Simulation summary

Within DFT (LDA), wurtzite ZnO co-doped with Na (16.7% of cation sites) and B (16.7% of cation sites) (fully relaxed, single Zn₃₂Na₈B₈O₄₈ SQS) (remark: not checked against measurements) is found to have an open-circuit longitudinal sound velocity along the c axis of 5.73 km s⁻¹.